{"compound": "H_i in a supercell of m-ZrO₂(010) between TiN(001) electrode slabs with an added 5.5 O per nm²", "system": "electrode side of interface 1, 3.3 Å from the interface, 9.2×10¹³ /cm²", "method": "GGA-PBEsol", "remark": "one site in one model; only metastable here; only its sign was checked against measurements", "electron Schottky barrier shift (positive if the effective work function rises) [eV]": 0.01}